DFT results

Compound & Symmetry & System & Method & Remark & Result \\
\hline
rhombohedral CdInPS & R3m, No. 160 & manganese substituting for indium & r2SCAN+rVV10 with HSE06 band edges & further charges may be stable & N$_{unpaired}$ (q = 0) 4; N$_{unpaired}$ (q = -1) 5 \\
orthorhombic Bi$_{2}$SiO$_{5}$ (bismuth metasilicate) & Cmc2$_{1}$, No. 36 & silicon-site vacancy & r2SCAN with HSE06 band edges & - & N$_{unpaired}$ (q = +4) 0.00; N$_{unpaired}$ (q = +3) 1; N$_{unpaired}$ (q = +2) 0.00; N$_{unpaired}$ (q = +1) 1; N$_{unpaired}$ (q = 0) 2; N$_{unpaired}$ (q = -1) 1 \\